Simulation summary

Within r2SCAN+rVV10, Cr (110)/β-gallia-structured Al2O3 (100) is found to have an equilibrium interface separation deq of 2.45 Å.

Within r2SCAN+rVV10, V (110)/YTaO4 (010) is found to have an equilibrium interface separation deq of 1.45 Å.

Al3Sc (111)/Al-terminated LiAlO2 (101) was studied in r2SCAN+rVV10, where its equilibrium interface separation deq equals 1.79 Å.

Within r2SCAN+rVV10, Pt (001)/CaF2 (110) is found to have an equilibrium interface separation deq of 2.54 Å.

W (110)/corundum-structured Al2O3 (01−12) was studied in r2SCAN+rVV10, where its equilibrium interface separation deq equals 1.98 Å.

Na (110)/Hf-terminated SrHfO3 (101) was studied in r2SCAN+rVV10, where its equilibrium interface separation deq equals 2.00 Å.

Within r2SCAN+rVV10, Cu3Au(111) on Ta2O5(111) (B-type pentoxide structure) is found to have an equilibrium interface separation deq of 1.89 Å.

Within r2SCAN+rVV10, Ta(110) on HfO2(210) (polar orthorhombic hafnia structure) is found to have an equilibrium interface separation deq of 1.38 Å.